DFT results

V6PtAl5 (Immm)
functional: r2SCAN meta-GGA
formation energy: -0.47 eV/atom

orthorhombic Pd4Pt5 (Immm, #71)
functional: r2SCAN meta-GGA
volume: 15.1 Å³/atom

rhombohedral MnTeO2 (R-3m, #166)
functional: HSE06 hybrid DFT
maximum absolute local magnetic moment on Mn (atomic-sphere integration): 4.14 μB

tetragonal LaFe2Ga2C (P4/mmm, #123)
functional: r2SCAN meta-GGA
interband ε_2 at 0.5 eV: 34
interband ε_2 at 0.75 eV: 27
interband ε_2 at 1 eV: 32
interband ε_2 at 1.25 eV: 37
interband ε_2 at 1.5 eV: 29
interband ε_2 at 2 eV: 19